Simulation summary

At the r2SCAN meta-GGA level, Ni substituting for Fe in ScFeAl5 (P4/mmm) (1 in 4) shows a density of states within about 0.4 eV of the Fermi level of 0.364 states/eV per atom.

According to r2SCAN meta-GGA, neutral Si on the Cu site in CuRh₂Si (P4/mmm, tetragonal) (cell size N_atoms = 32) has a density of states within about 0.4 eV of the Fermi level of 0.312 states/eV per atom.

At the MACE-MPA-0 (machine-learned potential) level, a neutral Ba monovacancy (site 3 of 4) in AlAu₃Ba₄ (Pmm2, orthorhombic) (32-atom cell, chemical potentials of the pure elements) shows a formation energy of 1.43 eV.

At the SG4 level, neutral Ag on the Mg site in AgMgSrZn (R3m, rhombohedral) (32-atom cell, chemical potentials of the pure elements) (remark: doubtful: it includes the strain energy of another functional's geometry) shows a formation energy of 0.12 eV.

At the HSE12 level, the (10-10) surface of Nb2RhAl3 (P63/mmc) (13.5 Å film) (remark: doubtful: it includes the strain energy of another functional's geometry) shows a surface energy of 2.00 J/m².

At the HSE06+D3(BJ) level, a Zn-for-Ga substitution (site 2 of 3) in Ga₃In₃S₂Te₄ (Cm, monoclinic) (1 of 9 replaced) (remark: doubtful: it includes the strain energy of another functional's geometry) shows a substitution energy of 0.98 eV.

According to rev-vdW-DF2, a neutral S monovacancy in Ga₂SSe (R3m, rhombohedral) (28-atom cell, chemical potentials of the pure elements) has a formation energy of 3.16 eV.

At the PET-OMat-S (machine-learned potential) level, neutral Ga on the Se site in GaIn₄Se₂Te₃ (C2/m, monoclinic) (30-atom cell, chemical potentials of the pure elements) shows a formation energy of 0.90 eV.

According to rev-vdW-DF2, a thin (001)-oriented layer of Ag₂Au₅Pd₂ (~8 Å thick, indexed on the ordered crystal's axes) (remark: doubtful) has a density of states within about 0.2 eV of the Fermi level of 0.262 states/eV per atom.

According to r2SCAN meta-GGA, a Ti-for-Hf substitution (site 1 of 2) in C₅Hf₄Mo (R3̄m, rhombohedral) (1 of 16 replaced) (remark: doubtful: the cells may differ in a second way, such as a distortion that only some of them made, so their differences needn't come from the stated change) has a lattice constant a of 3.237 Å, a lattice constant c of 39.44 Å, a mean distance from the doped site to its 6 nearest neighbours of 2.237 Å and a change in volume per atom of -0.545 %.

At the r2SCAN meta-GGA level, a (110) slab of Co₅Fe (P4/mmm, tetragonal) (5.2 Å thick film) shows a net magnetic moment of 2.03 μB per atom.

At the DFT (PBEsol) level, Au₄Li₃ (Immm, orthorhombic) shows a formation energy of -0.46 eV per atom.

According to r²SCAN+rVV10, a (0001) slab of Co₂Fe₇ (P3̄m1, trigonal) (7.3 Å thick film) has a density of states within about 0.2 eV of the Fermi level of 0.652 states/eV per atom, a spin polarisation near the Fermi level of -52.96 % and a largest spin moment on one atom of 3.063 μB.

At the SevenNet-0 (machine-learned potential) level, SrHN (Cmcm) shows a volume of 15.5 Å³ per atom.

At the DFT (PBEsol) level, Ca₃Mg₂NbO₆ (C2, monoclinic) shows a volume of 11.6 Å³ per atom.

At the HSE06 hybrid DFT level, the (110) surface of Rh8Pt (I4/mmm) (11.4 Å film) shows a work function of 5.22 eV.

According to r2SCAN meta-GGA, neutral Co on the Sc site in CoPSc (P31m, trigonal) (cell size N_atoms = 27) has a density of states within about 0.4 eV of the Fermi level of 0.299 states/eV per atom, a spin polarisation near the Fermi level of -31.80 %, a net spin moment of the cell of 12.95 μB and a largest spin moment on one atom of 1.799 μB.

According to r2SCAN meta-GGA, a neutral Pt-on-Fe antisite in TiMnFePt (F-43m) (32-atom cell, from the pure elements) (remark: doubtful: it includes the strain energy of another functional's geometry) has a formation energy of -1.07 eV.

At the mBEEF level, a neutral Zr monovacancy (13-fold site) in As₂RhZr₆ (P31m, trigonal) (cell size N_atoms = 27) shows a density of states within about 0.4 eV of the Fermi level of 0.847 states/eV per atom.

At the r²SCAN+SOC level, neutral Sb on the Sc site (3-fold site) in C₂SbSc₃ (P6₃/mmc, hexagonal) (cell size N_atoms = 36) shows a density of states within about 0.4 eV of the Fermi level of 0.379 states/eV per atom.

According to HSE06 hybrid DFT, a F-for-O substitution (site 1 of 3) in double perovskite AlCa₂O₆Ta (1 of 24 replaced) has a substitution energy of 1.41 eV.

At the r2SCAN meta-GGA level, a Zn-for-In substitution in Hf₁₀In₃Sb₃ (P6̄2m, hexagonal) (1 of 6 replaced) shows a substitution energy of 0.00 eV.

At the r2SCAN meta-GGA level, a Nb-for-Sc substitution in 3R-CuO₂Sc (1 of 7 replaced) (remark: doubtful) shows a net spin moment of the cell of 1.999 μB and a largest spin moment on one atom of 1.316 μB.

At the HSE06 hybrid DFT level, a (112̄0) slab of Ga₂LaMgNi₂ (P3̄m1, trigonal) (6.3 Å thick film) shows a density of states within about 0.2 eV of the Fermi level of 0.660 states/eV per atom.

At the r²SCAN+SOC level, a (100) slab of BaBiGePt₂ (P2₁/m, monoclinic) (4.8 Å thick film) (remark: doubtful) shows a density of states within about 0.2 eV of the Fermi level of 0.610 states/eV per atom.

At the r²SCAN+rVV10 level, Ca3Mn6SI17 (Cm) shows a lattice constant a of 15.74 Å, a lattice constant b of 12.51 Å and a lattice constant c of 9.995 Å.

According to HISS, the (110) surface of Fr2RbLuF6 (Fm-3m) (6.8 Å film) has a calculated band gap of 7.60 eV.

At the HSE06 hybrid DFT level, a (101̄1) slab of Ag₂Ti (P6/mmm, hexagonal) (6.7 Å thick film) shows a calculated band gap of 0.00 eV.

According to r2SCAN meta-GGA, the (100) surface of Ti2Au3 (P4/nmm) (10.1 Å film) has a net magnetic moment of 0.19 μB per atom.

According to SevenNet-0 (machine-learned potential), CaRu₂S₆ (P3̄1m, trigonal) has an elastic constant C44 of 27.00 GPa, a highest zone-centre vibration of the computed cell of 359.3 cm⁻¹, a Poisson's ratio (Hill average) of 0.348, a longitudinal speed of sound in a polycrystal of 5.358 km/s, a transverse speed of sound in a polycrystal of 2.588 km/s and an elastic Debye temperature of 325.0 K.

According to PET-OMAD-S (machine-learned potential), a neutral In self-interstitial in AuIn₂Na₃ (Fd3̄m, cubic) (24-atom cell, chemical potentials of the pure elements) has a formation energy of 0.69 eV.

At the MACE-MPA-0 (machine-learned potential) level, an In-for-Si substitution in Mn₂Ni₃Si (P6₃/mmc, hexagonal) (1 of 6 replaced) shows a substitution energy of 2.44 eV.